Computed values

With PBEsol (partly with r2SCAN force constants) + T-matrix and Boltzmann transport, we obtain for Fe on Si's site in 4H-SiC (space group P63mc) (4H polytype, hexagonal (h) Si site, neutral, 1e20 defects/cm³, 300 K, relaxation-time approximation) (remark: the same calculation in r2SCAN missed its lab check; from a small supercell, whose images affect the defect strongly) a phonon frequency (below which 50% of the heat is carried) of 3.4 THz and a phonon mean free path (below which 50% of the heat is carried) of 1000 nm.